DFT results

We ran r2SCAN meta-GGA on a silicon-on-antimony substitution (SiSb) in Hf4C2SbTe (space group P-6m2, #187) (sublattice concentration 1/4) and found that its average DOS within approximately ±0.4 eV of the Fermi level is 0.317 states/eV per atom.
When ordered Mg0.5Hg0.5S(010) surface (space group Cm, #8) (10.3 Å thin film) is calculated with PBEsol+D3, the CBM depth below vacuum is 4.39 eV.
When AlZn2Cu5(100) surface (space group I4/mmm, #139) (7.4 Å thin film) is calculated with r2SCAN meta-GGA, the average nearest-neighbour interatomic distance is 2.499 Å, the film thickness t from the outermost nuclear positions is 5.737 Å and the separation of the closest pair of atoms is 2.478 Å.
We ran r2SCAN meta-GGA on a neutral Sn vacancy in La2Ga2Sn (space group P4/mbm) (30-atom cell) and found that its mean radial shift ⟨Δr⟩ of the defect's first neighbours (negative if inward) is -0.049 Å and its maximum host-atom displacement is 0.098 Å.
When a selenium-on-phosphorus substitution (SeP) (site 1 of 3) in Al2B6N5P3 (space group P3m1, #156) (doped with 8.33% selenium) is calculated with TM (remark: doubtful), the total spin magnetic moment of the cell is 0.249 Bohr magnetons and the maximum local spin moment is 0.003 Bohr magnetons.
We ran PBEsol+D4 on the (100) surface of UPS (space group P4/nmm) (7.4 Å film) and found that its total magnetic moment per atom is 0.61 μB per atom.
When a neutral scandium-on-gallium antisite defect (ScGa) in GaNiCoSc (space group F-43m, #216) (32 atoms per supercell) is calculated with r2SCAN meta-GGA, the average DOS within approximately ±0.4 eV of the Fermi level is 0.334 states/eV per atom, the spin polarization near E_F is 53.11 %, the total spin magnetic moment of the cell is 8.067 Bohr magnetons and the maximum local spin moment is 1.220 Bohr magnetons.
We ran HSE06 hybrid DFT on MgY2Rh3 (space group P-3m1) and found that its average DOS within approximately ±0.4 eV of the Fermi level is 0.259 states/eV per atom.
We ran HSEsol on P substituting for O (4-fold site) in SrSnO3 (space group Imma) (16.7% P) and found that its calculated HOMO-LUMO energy gap ΔE_HL is 0.157 eV, its total spin magnetic moment of the cell is 1 Bohr magnetons and its maximum local spin moment is 0.539 Bohr magnetons.
When a lead-on-silver substitution (PbAg) in InAu2AgSb2 (space group P-4m2, #115) (sublattice concentration 1/4) is calculated with HSE06 hybrid DFT (remark: doubtful), the average DOS within approximately ±0.4 eV of the Fermi level is 0.303 states/eV per atom.
When an oxygen-on-fluorine substitution (OF) (site 4 of 6) in CrInBF6 (space group P1, #1) (doped with 16.7% oxygen) is calculated with GGA-PBEsol, the total spin magnetic moment of the cell is 3 Bohr magnetons and the maximum local spin moment is 2.550 Bohr magnetons.
When Sn2ZnNiPt2La3 (space group Amm2, #38) is calculated with GGA-PBEsol, the formation energy from the elements is -0.88 eV/atom.
We ran r²SCAN+SOC on Pt3Mn2Ti(010) surface (space group Cmmm, #65) (5.9 Å thin film) (remark: not the ground state; doubtful) and found that its average DOS within approximately ±0.2 eV of the Fermi level is 0.656 states/eV per atom, its maximum local spin moment is 4.293 Bohr magnetons and its maximum on-site orbital magnetic moment (absolute value) is 0.035 Bohr magnetons.
When Al2GaAs2Sb(010) surface (space group Imm2, #44) (18.5 Å thin film) is calculated with EV93, the calculated lowest direct band-gap energy E_dir is 1.435 eV.
When the (11-20) surface of SrIn5 (space group P6/mmm) (10.3 Å film) is calculated with HSE06 hybrid DFT (remark: doubtful), the average DOS within approximately ±0.2 eV of the Fermi level is 0.396 states/eV per atom.
When PdPt2Ti2(100) surface (space group P4/mbm, #127) (14.6 Å thin film) is calculated with r2SCAN meta-GGA, the WF is 4.43 eV.
When a molybdenum-on-titanium substitution (MoTi) in GaTi2N MAX phase (sublattice concentration 1/16) is calculated with GGA-PBEsol, the average DOS within approximately ±0.4 eV of the Fermi level is 0.435 states/eV per atom.
When Cu2ScYO2Se2 (space group P4mm, #99) is calculated with GGA-PBEsol, the directionally averaged hole effective mass (harmonic mean) is 0.512 m0.
We ran SevenNet-0 (machine-learned potential) on Ga substituting for Al in NbCo3Ni3Al (space group Amm2) (1 in 4) and found that its substitution energy E_sub is 0.66 eV.
When the (001) surface of TiSiGe (space group P2/c) (4.2 Å film) is calculated with GGA-PBEsol, the average DOS within approximately ±0.2 eV of the Fermi level is 0.510 states/eV per atom.
When Au2ScMg (space group P63/mmc, #194) is calculated with PET-OMAD-S (machine-learned potential), the cell volume per atom is 18.8 Å^3/atom.
When a gold-on-nickel substitution (AuNi) (site 2 of 2) in Al4Ni3Co (space group Pmmm, #47) (sublattice concentration 1/12) is calculated with TM, the spin polarization near E_F is -1.55 % and the maximum local spin moment is 0.471 Bohr magnetons.
We ran GGA-PBEsol on a neutral aluminum-on-titanium antisite defect (AlTi) (site 1 of 2) in AlTi4GeC2 (space group P-6m2, #187) (32 atoms per supercell) and found that its average DOS within approximately ±0.4 eV of the Fermi level is 0.383 states/eV per atom.
We ran HSE06 hybrid DFT on Zn7S6Se (space group R3m, #160) and found that its calculated maximum gap around the Fermi energy is 2.797 eV and its calculated HOMO-LUMO energy gap ΔE_HL is 2.797 eV.
When Ni3Pd(11-20) surface (space group R-3m, #166) (5.1 Å thin film) is calculated with PBEsol+DMFT, the maximum dynamically screened moment of a d shell in the paramagnetic state is 0.790 Bohr magnetons, the max. instantaneous d moment is 1.043 Bohr magnetons and the quasiparticle mass renormalization is 3.612.
When Co4ZrGe6(001) surface (space group I-42m, #121) (4.3 Å thin film) is calculated with r²SCAN+rVV10, the calculated band gap E_g is 0.00 eV.
We ran HSE06 hybrid DFT on CuYSb2(100) surface (space group P4/nmm, #129) (8.5 Å thin film) (remark: doubtful: it includes the strain energy of another functional's geometry) and found that its E_surf is 0.87 J/m2.
When RaLi2GeTe2Se2 (space group Fmm2, #42) is calculated with HSE06 hybrid DFT, the formation energy from the elements is -1.11 eV/atom.
We ran HSE06 hybrid DFT on a platinum-on-silver substitution (PtAg) in Al4Cu3AgLa2 (space group P-4m2, #115) (sublattice concentration 1/4) and found that its substitution energy E_sub is -2.16 eV.
We ran MACE-MPA-0 (machine-learned potential) on Co5Rh4 (space group I4/mmm, #139) and found that its formation energy from the elements is 0.06 eV/atom.
We ran DFT-LDA on a neutral arsenic-on-indium antisite defect (AsIn) (next to 4 As) in Ga4In2P3As3 (space group P1, #1) (24-site supercell, all Δμ = 0 relative to the elemental phases) (remark: doubtful: it includes the strain energy of another functional's geometry) and found that its defect formation enthalpy ΔH_f is 1.54 eV.
We ran GGA-PBEsol on the (100) surface of MgCd2Hg2S5 (space group I-4m2) (8.3 Å film) and found that its E_surf is 0.38 J/m2.